1. Nb₂N [#162], C interstitial (Cᵢ), another low-energy configuration, substitutional C on the N sublattice with the ejected N left off-lattice, C with 6 Nb and 1 N neighbors and 0.14 Å from the closest N site of the perfect crystal: r²SCAN shortest C-Nb distance 2.15 Å, shortest C-N distance 2.66 Å